Cs2Ag2TiS4 (P42/mcm), Zr substituting for Ti, 1 in 4 / HSE / substitutional energy: -0.38 eV
Cu<sub>2</sub>ZnSiSTe<sub>3</sub> (Cm, No. 8), Cd substituting for Zn, substitution level 1/4 / HSE / substitutional energy: 0.09 eV
intermetallic V<sub>2</sub>W (I4/mmm, No. 139), Ti substituting for vanadium, substitution level 1/18 / GAM (remark: doubtful: it includes the strain energy of another functional's geometry) / substitutional energy: 0.39 eV
Fe3Pt5 (P2/m), Ni substituting for Fe (next to 2 Fe and 10 Pt), 1 in 12 / MACE-MPA-0 (machine-learned potential) / substitutional energy: 0.31 eV
intermetallic Mg<sub>2</sub>LaPd (Cmcm, No. 63), Al substituting for Mg, substitution level 1/12 / PBEsol+SOC / substitutional energy: -0.47 eV
BeHgGeSe4 (I-4), In substituting for Ge, 1 in 5 / MS-B86bl (remark: doubtful: it includes the strain energy of another functional's geometry) / substitutional energy: 0.47 eV
15R-SiC (R3m), Se substituting for Si (site 3 of 5), 1 in 35 / HSE / substitutional energy: 6.74 eV
stishovite (SiO2) (P42/mnm), C substituting for Si, 1 in 16 / HSE / substitutional energy: 9.01 eV